Simulation summary

When the gas-phase dissociation BH(OEt) → B(OEt) + H is calculated with ωB97M-V//ωB97X-D3(BJ) (remark: not checked against measurements), the BDE at 0 K is 2.24 eV.
When single Cd atom on defective monolayer h-BN (divacancy, free-standing) (at the transition state for passing through) is calculated with r2SCAN+rVV10, the deformation energy, E_def, of the 2D sheet is 1.38 eV.
We ran HSE06 at r2SCAN's lattice on interstitial C next to interstitial C in 4H-SiC in P63mc (4H polytype, charge +2, Cs symmetry) and found that its d_min(C–C) at the defect is 1.280 angstrom.
When P(CH3)3 on Cu(111) is calculated with rev-vdW-DF2, the ΔE_ZPE,ads is 0.04 eV, the net Bader charge of the adsorbate is 0.21 e, the adsorbate-induced work function change, one adsorbate per 0.9 nm² is -1.31 eV and the ω_max of the adsorbate (harmonic) is 3021 cm^-1.